Simulation summary

DFT-HSE06 gives W3As5Br (C2/m) (near pair) a density of states N(E) averaged over approximately EF ± 0.4 eV of 0.326 states/eV per atom.
DFT-PBEsol gives Nb3Mo2CrC6 (C2/m) a formation enthalpy of -0.05 eV/atom.
DFT-HSE06 predicts that a neutral boron interstitial defect (B_{i}) in Y2SiSe (P4/mmm) (pure-element reservoirs, 32-atom supercell) (remark: doubtful: it includes the strain energy of another functional's geometry) has a formation energy of 1.63 eV.
DFT-HSE06 gives the (100) facet of Zr2Te (C2/m) (t_film = 7.6 Å) a density of states N(E) averaged over approximately EF ± 0.2 eV of 0.778 states/eV per atom.